First-principles data

Formula; Space group; Case; Method; Remark; Result
wurtzite aluminum nitride; P63mc; Re on the Al site, total magnetic moment 1 μB for q = -1 and 0 μB for q = -2, metastable configuration at q = -1; DD-r2SCAN; "a lower electronic state was found; such values missed their lab check"; "ΔE_rel at q = -1, initial geometry q = -2 0.96 eV; Huang–Rhys S of the final charge state -1 after a vertical transition at the geometry of charge state -2 35; ħΩ (charge -1, -1/-2 configuration coordinate) 23 meV; ΔE_rel at q = -2, initial geometry q = -1 1.02 eV; Huang–Rhys S of the final charge state -2 after a vertical transition at the geometry of charge state -1 35; ħΩ (charge -2, -1/-2 configuration coordinate) 25 meV"
monoclinic HfO2; P21/c; Sr on Hf's site next to interstitial Li, net spin 0 μB at charge +1 and 1 μB at charge 0; r²SCAN; "one charge is never the lowest (negative U); from an extrapolated curve; such values missed their lab check"; ΔE_rel at q = +1, initial geometry q = 0 3.29 eV